Compound	Case	Method	Remark	Result
bare m-HfO2(-111) surface	ordered monolayer of the alcohol C12H26O (R-OH → RO* + H*, R = dodecyl, H* on a surface anion)	BEEF-vdW on rev-vdW-DF2 geometries	not checked against measurements; a small difference, which magnifies errors; at one density or more, protons moved, so the layer isn't quite the equation's product	grafting energy per additional molecule between grafting densities of 2.29 and 4.58 nm⁻² (negative = favourable) -1.2 eV
clean W(110) single-crystal surface	ordered monolayer of the alcohol C8H18O (R-OH → RO* + ½ H2, R = octyl)	r2SCAN+rVV10 on rev-vdW-DF2 geometries	not checked against measurements; a small difference, which magnifies errors	grafting energy per additional molecule between grafting densities of 3.54 and 4.04 nm⁻² (negative = favourable) -2.2 eV; grafting energy per additional molecule between grafting densities of 4.04 and 4.72 nm⁻² (negative = favourable) -2.0 eV